{"formula": "1L BiOBr/Pb(100) interface", "xc": "r2SCAN+rVV10 with HSE06 band edges", "remark": "this method failed a lab check: a barrier's change between two contacts, against spectra", "electron Schottky barrier [eV]": -0.363, "hole Schottky barrier [eV]": 3.47}
{"formula": "HfRu(110) [Pm-3m]/WSe₂(0001) [P6₃/mmc] junction", "xc": "r2SCAN+rVV10", "shortest nearest-neighbor distance across the interface [Å]": 2.60, "dipole-induced potential shift at the interface [eV]": 0.171}
{"formula": "Ag(111) on top of ε-TaN-type TaN(11−20)", "xc": "r2SCAN+rVV10", "separation work [J m-2]": 1.26, "work of adhesion (capped at twice the metal surface energy) [J m-2]": 1.26, "Young's contact angle [°]": 89.2, "interface distance d_int [Å]": 2.23}
{"formula": "Sr₂NBr(0001) [R-3m]/LiF(100) [Fm-3m] junction", "xc": "r2SCAN+rVV10", "ideal work of separation (W_sep) [J m-2]": 0.138, "shortest nearest-neighbor distance across the interface [Å]": 3.02, "dipole-induced potential shift at the interface [eV]": -0.214}
{"formula": "Hf3Rh2In3", "sg": "P-62m", "xc": "r2SCAN meta-GGA", "shear modulus of elasticity [GPa]": 63, "E [GPa]": 164}
{"formula": "Ti(0001) on top of LaOBr(001)", "xc": "r2SCAN+rVV10 with HSE06 band edges", "electron Schottky barrier [eV]": 1.19}
{"formula": "TaB₂(0001) [P6/mmm]/PdF₄(100) [Fdd2] junction", "xc": "r2SCAN+rVV10", "shortest nearest-neighbor distance across the interface [Å]": 1.88}
{"formula": "BaPd(010) [Cmcm]/RuSi(110) [P2₁3] junction", "xc": "r2SCAN+rVV10", "remark": "this method failed a lab check: work of separation", "ideal work of separation (W_sep) [J m-2]": 2.07}